{"compound": "Al2PN", "space_group": "P-4m2", "method": "GGA-PBE", "bulk modulus K [GPa]": 118}
{"compound": "full-Heusler VFe2Al", "method": "revPBE", "bulk modulus K [GPa]": 209}
{"compound": "Li2MgMnPd4", "space_group": "R-3m", "method": "PET-OMat-S (machine-learned potential)", "bulk modulus K [GPa]": 92}
{"compound": "GaN", "expt.": "bulk modulus 210 GPa (wurtzite, 300 K, adiabatic, from the measured elastic constants)", "method": "PET-MAD-S 1.6+D3(BJ) (machine-learned potential)", "bulk modulus K [GPa]": 193}
{"compound": "TaNbN2", "space_group": "Pmm2", "method": "MACE-MPA-0 (machine-learned potential)", "bulk modulus K [GPa]": 410}
{"compound": "CaHfO2F2", "space_group": "R3m", "method": "SevenNet-0 (machine-learned potential)", "bulk modulus K [GPa]": 129}
{"compound": "PtCu4", "space_group": "R-3m", "method": "EAM (force field)", "bulk modulus K [GPa]": 138}
{"compound": "Fe3CoPtNi", "space_group": "P4mm", "method": "EAM (force field)", "remark": "doubtful: it relaxed to a cell whose proportions differ from the given one's by over 8%", "bulk modulus K [GPa]": 194}
{"compound": "rocksalt CdTe", "space_group": "Fm-3m", "system": "in the HgTe lattice", "expt.": "CdTe (6-coordinate, Fm-3m): bulk modulus 68.7 GPa (high-pressure phase)", "method": "GGA-PBEsol", "bulk modulus K [GPa]": 56}
{"compound": "Ti3TaSi3Ge", "space_group": "Pm", "method": "PET-OMat-S (machine-learned potential)", "bulk modulus K [GPa]": 151}
{"compound": "Mg2CdZnO4", "space_group": "P4mm", "method": "MACE-MPA-0 (machine-learned potential)", "bulk modulus K [GPa]": 120}
{"compound": "PbSi2N4", "space_group": "Cc", "method": "PET-OMAD-S (machine-learned potential)", "bulk modulus K [GPa]": 190}